First-principles data

tetragonal W₄Ta₅ [No. 139] (spin-orbit: if heavy) was studied in Eliashberg theory (on r2SCAN's linear response, with PBEsol's spin-orbit correction), where its superconducting temperature by isotropic Eliashberg theory in r2SCAN, with any correction for spin-orbit coupling equals 0.9 K, its superconducting temperature by anisotropic Eliashberg theory in r2SCAN, with any correction for spin-orbit coupling equals 1.1 K, its electron-phonon coupling λ equals 0.493, its logarithmic mean energy of the phonons that couple equals 14.4 meV, its Sommerfeld coefficient γ in r2SCAN, with any correction for spin-orbit coupling equals 27.42 mJ/(mol K²) and its London penetration depth without defects in r2SCAN, with any correction for spin-orbit coupling equals 36 nm.

tetragonal CoNb₄Si [No. 124] was studied in isotropic Eliashberg theory in r2SCAN, where its superconducting temperature by isotropic Eliashberg theory in r2SCAN, with any correction for spin-orbit coupling equals 6.2 K.

cubic NbO [No. 221] was studied in isotropic Eliashberg theory in r2SCAN, where its superconducting temperature by isotropic Eliashberg theory in r2SCAN, with any correction for spin-orbit coupling equals 2.4 K.

Within isotropic Eliashberg theory in r2SCAN, SrCu4Si3 [P4/mmm] (spin-orbit: if heavy) is found to have a superconducting temperature by isotropic Eliashberg theory in r2SCAN, with any correction for spin-orbit coupling of 0.2 K.